- amorphous InGaZnO4, O atom (bonded to 2 In and 2 Ga; 3.15 Å from the defect) at an O vacancy (charge 0; the missing O was bonded to 1 In, 1 Ga and 2 Zn; nearest metals Zn at 1.5 Å, Ga at 2.0 Å, Zn at 2.3 Å, In at 2.9 Å and Ga at 3.3 Å): HSE06 on r2SCAN geometries (remark: such values missed their lab check; a learned potential made the glass) quadrupole coupling C_Q of ¹⁷O -2.11 MHz